Computed values

DFT (r2SCAN) run on Al_Ru substitutional defect at the coincidence-site interface of RuAl(110) and cubic (3C) SiC(111) with Si termination, lowest-energy site, 1 antisite per 1.64 nm², 13:20 surface-cell coincidence, twist 16.1°, SiC strain 0.8% and -1.3% (remark: an idealized interface, with no sites tried inside the SiC; the host has moments that may be an artifact) finished: Voronoi volume of the Al antisite atom = 14.8 Å³